DFT results

HSE06 on r²SCAN+rVV10 geometries predicts that a free-standing (112) film of 8 cation layers cut from tetragonal (P42/nmc) ZrO2 (indexed on a 3.6 × 3.6 × 5.2 Å cell, with 1 × (O replaced by NH) on each face per 37 Å² cell) (remark: not checked against measurements; it may have no barrier to the lower form; sensitive to the arrangement of H; only metastable) has an unsigned vacuum potential jump ΔV_vac between opposite faces of 0.02 eV and an ionisation energy minus that of the adsorbate-free film (taken from the bulk valence band edge, mean of both sides) of 0.92 eV. r²SCAN on r²SCAN+rVV10 geometries predicts that a free-standing (100) film of 6 cation layers cut from polar orthorhombic (Pca21) HfO2 (polar axis c, with 2 H2O taken up on each face per 25 Å² cell) (remark: not checked against measurements; sensitive to the arrangement of H) has an unsigned vacuum potential jump ΔV_vac between opposite faces of 0.01 eV.